First-principles data

Ir1 O4 Ru1 (space group #65), uniaxially strained by +3% along [010], zero transverse strain / r2SCAN meta-GGA / D(E) averaged from about 0.2 eV below to about 0.2 eV above E_F: 0.462 states/eV per atom / uniaxial stress (tension positive): 13.83 GPa